WCl₆ adsorbed on the clean Rh(111) surface, coverage 1.01 per nm², reacted: split into WCl5 (on Rh) and Cl (on Rh), 1 W-Cl bond opened | rev-vdW-DF2 (remark: the same calculation in r2SCAN+rVV10 missed its lab check; other products may be lower) | reactive adsorption energy from the gas (negative if exothermic): -4.75 eV
SiCl₄ on pristine WC(0001) with an outermost W layer, coverage 1.14 per nm², reacted: split into SiCl2 (on W) and 2 × Cl (on W), 2 Si-Cl bonds opened | rev-vdW-DF2 (remark: the same calculation in r2SCAN+rVV10 missed its lab check; other products may be lower) | reactive adsorption energy from the gas (negative if exothermic): -4.29 eV
GaEt3 adsorbed on hydroxylated rutile SnO2(110), with 4.7 terminal OH and 4.7 bridging OH per nm², coverage 0.78 per nm², reacted: split into GaC4H10 (on O) and C2H5 (on O), 1 Ga-C bond opened | rev-vdW-DF2//r2SCAN+rVV10 (remark: not checked against measurements; electrons probably enter the slab's conduction band, so it's sensitive to the cell and method; depends on the slab's thickness; other products may be lower) | reactive adsorption energy from the gas (negative if exothermic): -1.88 eV
F adatom on H-terminated Ge(110), each top Ge atom bearing one H, coverage 0.74 per nm², reacted: HF (with H from the surface, unbound) | r2SCAN+rVV10 (remark: not checked against measurements; other products may be lower) | reactive adsorption energy from the gas (negative if exothermic): -3.05 eV
Co(CO)₃(NO)/CoSi₂(111) adsorption system, bare substrate with Si-Co-Si trilayer termination, coverage 0.91 per nm², reacted: split into CoC2NO3 (on Co and Si) and CO (on Co), 1 Co-C bond opened | r2SCAN+rVV10 (remark: not checked against measurements; other products may be lower) | reactive adsorption energy from the gas (negative if exothermic): -2.40 eV
SiCl₄ on GaN(101̄0) with every top Ga capped by one OH and every top N capped by one H, coverage 1.01 per nm², reacted: split into SiOHCl3 (with OH from the surface, unbound) and Cl (on Ga), 1 Si-Cl bond opened | ωB97M-V//r2SCAN+rVV10 (remark: not checked against measurements; other products may be lower) | reactive adsorption energy from the gas (negative if exothermic): -1.70 eV
TaF5 adsorbed on bare W(110), coverage 0.88 per nm², reacted: split into TaF4 (on W) and F (on W), 1 Ta-F bond opened | vdW-DF2 (remark: the same calculation in r2SCAN+rVV10 missed its lab check; counts from the monomer, though the vapour can be largely dimers; other products may be lower) | reactive adsorption energy from the gas (negative if exothermic): -1.78 eV
3-hexyne adsorbed on amorphous Si3N4 with 4.3 NH2 and 4.3 NH per nm², coverage 0.86 per nm², reacted: 1 of its C on 1 N, 1 of its C on 1 Si, inserted into a surface bond, and in the surface 1 Si-N bond opened | rev-vdW-DF2//r2SCAN+rVV10 (remark: not checked against measurements; one small patch, and a learned potential made the glass; the surface is metastable, as it has a lower form; other products may be lower) | reactive adsorption energy from the gas (negative if exothermic): -1.57 eV
Sn(NMe2)4 adsorbed on Si(100)-(2×1), with one OH and one H on each dimer, and every OH on the same side of the row, coverage 0.85 per nm², reacted: split into SnC6H19N3 (with H from the surface, on Si) and C2H6N (on Si), 1 Sn-N bond opened | RPBE-D3//r2SCAN+rVV10 (remark: not checked against measurements; other products may be lower) | reactive adsorption energy from the gas (negative if exothermic): -1.26 eV
SiH3(NMe2) adsorbed on bare β-Ga2O3(010), coverage 0.73 per nm², reacted: split into SiC2H8N (on Ga and O) and H (on Ga), 1 Si-H bond opened | RPBE-D3//r2SCAN+rVV10 (remark: not checked against measurements; the surface is metastable, as it has a lower form; other products may be lower) | reactive adsorption energy from the gas (negative if exothermic): -3.11 eV
SiCl₄ on C-type (bixbyite) In₂O₃(111) after fluorination to 3.4 bridging F per square nanometre, coverage 0.56 per nm², reacted: split into SiCl3 (on In and O) and Cl (on In), 1 Si-Cl bond opened | RPBE-D3//r2SCAN+rVV10 (remark: not checked against measurements; other products may be lower) | reactive adsorption energy from the gas (negative if exothermic): -1.08 eV
Hf(NEtMe)4 adsorbed on hydroxylated monoclinic ZrO2(-111), with 4.5 bridging OH per nm², coverage 0.75 per nm², reacted: HfC12H33N4 (with H from the surface, on O and Zr) | HSE06-D3//r2SCAN+rVV10 (remark: not checked against measurements; other products may be lower) | reactive adsorption energy from the gas (negative if exothermic): -2.91 eV
MeNH2 adsorbed on hydroxylated anatase TiO2(001), with 4.7 terminal OH per nm², coverage 0.78 per nm², reacted: CH6N (with H from the surface, unbound) | ωB97M-V//r2SCAN+rVV10 (remark: not checked against measurements; the real surface's reconstruction is left out; other products may be lower) | reactive adsorption energy from the gas (negative if exothermic): -1.04 eV
acetic acid adsorbed on bare hexagonal La2O3(0001), coverage 0.83 per nm², reacted: split into C2H3O2 (on La) and H (on O), 1 O-H bond opened | r2SCAN+rVV10 (remark: other products may be lower) | reactive adsorption energy from the gas (negative if exothermic): -1.89 eV
acetic acid adsorbed on hydroxylated monoclinic HfO2(-111), with 2.3 terminal OH, 2.3 bridging OH and 2.3 H2O per nm², coverage 0.76 per nm², reacted: split into C2H3O2 (on Hf) and H (on O), 1 O-H bond opened | RPBE-D3//r2SCAN+rVV10 (remark: not checked against measurements; other products may be lower) | reactive adsorption energy from the gas (negative if exothermic): -1.29 eV
MoO2Cl2 adsorbed on bare C54-TiSi2(001), coverage 0.64 per nm², reacted: split into MoO2Cl (on Si and Ti) and Cl (on Ti), 1 Mo-Cl bond opened | optB88-vdW (remark: not checked against measurements; the thin slab distorts; the surface is metastable, as it has a lower form; other products may be lower) | reactive adsorption energy from the gas (negative if exothermic): -5.34 eV
atomic Cl adsorbed on α-cristobalite SiO2(101) with 2.4 OSiMe3 and 2.4 OH per nm², coverage 0.61 per nm², reacted: on 1 Si, CH3 came loose from the slab, and in the surface 1 Si-C bond opened | HSE06-D3//r2SCAN+rVV10 (remark: not checked against measurements; one of several forms of this termination; other products may be lower) | reactive adsorption energy from the gas (negative if exothermic): -1.30 eV
acetic acid adsorbed on bare cubic TaN(100), distorted, coverage 0.65 per nm², reacted: split into C2H3O (on Ta) and OH (on Ta), 1 C-O bond opened | r2SCAN+rVV10 (remark: this method missed its lab check; the thin slab distorts; the surface is metastable, as it has a lower form; other products may be lower) | reactive adsorption energy from the gas (negative if exothermic): -3.15 eV
EtOH adsorbed on bare AlN(10-10), coverage 1.08 per nm², reacted: split into C2H5O (on Al) and H (on N), 1 O-H bond opened | RPBE-D3//r2SCAN+rVV10 (remark: not checked against measurements; other products may be lower) | reactive adsorption energy from the gas (negative if exothermic): -2.94 eV
SiH₂Cl₂ on pristine TiN(111) with an outermost Ti layer, coverage 1.08 per nm², reacted: split into SiH2 (on Ti) and 2 × Cl (on Ti), 2 Si-Cl bonds opened | rev-vdW-DF2 (remark: the same calculation in r2SCAN+rVV10 missed its lab check; other products may be lower) | reactive adsorption energy from the gas (negative if exothermic): -6.59 eV
RuO4 adsorbed on bare NiSi(010), in the setting Pnma, whose b is the shortest axis, coverage 0.89 per nm², reacted: split into RuO3 (on Ni and Si) and O (on Si), 1 Ru-O bond opened | r2SCAN+rVV10 (remark: not checked against measurements; the thin slab distorts; the surface is metastable, as it has a lower form; other products may be lower) | reactive adsorption energy from the gas (negative if exothermic): -8.22 eV
HCl adsorbed on a clean amorphous InGaZnO₄ surface, coverage 0.86 per nm², reacted: split into Cl (on Zn) and H (on O), 1 Cl-H bond opened | rev-vdW-DF2//r2SCAN+rVV10 (remark: not checked against measurements; one small patch, and a learned potential made the glass; other products may be lower) | reactive adsorption energy from the gas (negative if exothermic): -2.28 eV
HF on hydroxyl-covered α-Al₂O₃ (11̄02) with μ1-OH and bridging OH densities of 4.1 and 4.1 nm⁻², respectively, coverage 0.82 per nm², reacted: split into F (on Al) and H (on O), 1 F-H bond opened | RPBE-D3//r2SCAN+rVV10 (remark: not checked against measurements) | reactive adsorption energy from the gas (negative if exothermic): -2.21 eV
MoF₆ on the bare RuAl(110) surface, coverage 1.00 per nm², reacted: split into MoF5 (on Al and Ru) and F (on Al and Ru), 1 Mo-F bond opened | r2SCAN+rVV10 (remark: this method missed its lab check; other products may be lower) | reactive adsorption energy from the gas (negative if exothermic): -3.82 eV
GaCl3 adsorbed on bare Cu(111), coverage 1.14 per nm², reacted: split into GaCl (on Cu) and 2 × Cl (on Cu), 2 Ga-Cl bonds opened | r2SCAN+rVV10 (remark: this method missed its lab check; counts from the monomer, though the vapour can be largely dimers) | reactive adsorption energy from the gas (negative if exothermic): -2.60 eV
SiMe3F adsorbed on bare Mo(110), coverage 0.89 per nm², reacted: split into SiC2H6F (on Mo) and CH3 (on Mo), 1 Si-C bond opened | r2SCAN+rVV10 (remark: this method missed its lab check; other products may be lower) | reactive adsorption energy from the gas (negative if exothermic): -1.47 eV
(benzene)(1,3-cyclohexadiene)ruthenium adsorbed on Si0.5Ge0.5(100)-(2×1), with one H on each dimer atom, coverage 0.82 per nm², reacted: RuC12H15 (with H from the surface, on Si), 3 Ru-C bonds opened | rev-vdW-DF2//r2SCAN+rVV10 (remark: not checked against measurements; one random arrangement of the alloy; other products may be lower) | reactive adsorption energy from the gas (negative if exothermic): -0.52 eV
H₂S on the bare dimer-reconstructed (100) surface of diamond, (2×1) with symmetric dimers, coverage 0.99 per nm², reacted: split into SH (on C) and H (on C), 1 S-H bond opened | ωB97M-V//r2SCAN+rVV10 (remark: the same calculation in r2SCAN+rVV10 missed its lab check; other products may be lower) | reactive adsorption energy from the gas (negative if exothermic): -2.57 eV
adsorbed ethanol on the bare (110) surface of tantalum, coverage 0.81 per nm², reacted: split into C2H5O (on Ta) and H (on Ta), 1 O-H bond opened | rev-vdW-DF2 (remark: the same calculation in r2SCAN+rVV10 missed its lab check; other products may be lower) | reactive adsorption energy from the gas (negative if exothermic): -3.36 eV
EtI adsorbed on bare Co(0001), coverage 1.19 per nm², reacted: split into C2H5 (on Co) and I (on Co), 1 I-C bond opened | rev-vdW-DF2 (remark: the same calculation in r2SCAN+rVV10 missed its lab check; other products may be lower) | reactive adsorption energy from the gas (negative if exothermic): -2.32 eV
XeF₂ on the fully Si–H terminated 4H-SiC(0001) surface, coverage 1.02 per nm², reacted: split into Xe (unbound), HF (with H from the surface, unbound) and F (on Si), 2 Xe-F bonds opened | rev-vdW-DF2//r2SCAN+rVV10 (remark: not checked against measurements; other products may be lower) | reactive adsorption energy from the gas (negative if exothermic): -5.48 eV
hexafluorobutadiene adsorbed on Ru(0001), with a quarter layer of O in hcp hollows (2×2), coverage 0.99 per nm², reacted: split into F (on Ru) and C4F5 (on O and Ru), 1 C-F bond opened | rev-vdW-DF2 (remark: not checked against measurements; other products may be lower) | reactive adsorption energy from the gas (negative if exothermic): -2.56 eV